[HSE06 hybrid DFT] trigonal In3AlN2As2 (space group #156): V/N = 19.9 Å^3/atom
[MS0] trigonal LaRh2O6 (space group #162): magnetic moment = 0.33 μB/atom
[HSE06 hybrid DFT] W5Ni (space group Cmmm): heat of formation = 0.20 eV per atom
[LC-ωPBE] trigonal Mg3Zn3S4Te2 (space group #156): calculated smallest valence-to-conduction band gap at the same k-point = 5.845 eV
[r2SCAN meta-GGA] kotulskite (PdTe) (space group #194): electronic density of states near the Fermi level (within about 0.2 eV) = 0.517 states/eV per atom, mean Fermi velocity ⟨v_F⟩ = 5.780 10⁵ m/s, Voigt–Reuss–Hill shear modulus = 19.23 GPa, E_Hill = 54.37 GPa, C11 = 137.8 GPa, C12 = 105.5 GPa
[r2SCAN meta-GGA] MgCd2ZnTe4 (space group P-42m): bulk modulus B = 42 GPa
[PBEsol+SOC] cubic MnCo2Si (space group #225), keeping the MnRh2Si lattice: electronic density of states near the Fermi level (within about 0.2 eV) = 0.410 states/eV per atom, max. atomic spin moment m_s = 3.194 Bohr magnetons, maximum absolute site-resolved orbital moment m_orb = 0.030 Bohr magnetons, mean Fermi velocity ⟨v_F⟩ = 4.162 10⁵ m/s [observed: unstrained MnCo2Si (L21, Fm-3m): ordered moment = 3.6 μB (for Mn)]
[PET-OMat-S (machine-learned potential)] orthorhombic Ca2Pt2Al (space group #71): bulk modulus B = 78 GPa
[HISS] monoclinic Ru4Rh2NiAl7 (space group #12), under an applied pressure of 12 GPa: electronic density of states near the Fermi level (within about 0.4 eV) = 0.175 states/eV per atom
[PET-OMAD-S (machine-learned potential)] hexagonal NbIr3 (space group #194): Voigt–Reuss–Hill shear modulus = 168.7 GPa, E_Hill = 430.5 GPa, C11 = 555.2 GPa, C12 = 216.2 GPa, C13 = 179.7 GPa, C33 = 624.6 GPa
[PBEsol+D3(BJ)] trigonal CdMg7S6Se2 (space group #156): electron effective mass = 0.25 m_0
[DFT-LDA] tetragonal PtPd6Au (space group #123): electronic density of states near the Fermi level (within about 0.2 eV) = 1.948 states/eV per atom
[HSE06 hybrid DFT] rhombohedral PtIn2GeO6 (space group #146), under uniaxial strain of +1.2% in the [0001] direction: calculated bandgap = 0.00 eV
[rev-vdW-DF2] trigonal TaVSSe3 (space group #156): magnetic moment = 0.10 μB/atom
[PET-OMat-S (machine-learned potential)] orthorhombic BaSrMg5Cd5 (space group #47) (remark: without LO-TO splitting): maximum zone-center phonon frequency (no LO-TO splitting) = 262 cm^-1
[r2SCAN meta-GGA] GaAlBi2 (space group Pmm2), on the lattice of GaAlSb2: nearest-neighbor distance averaged over all atoms = 2.667 angstrom, average distance from the Bi site to its 4 nearest neighbors = 2.668 angstrom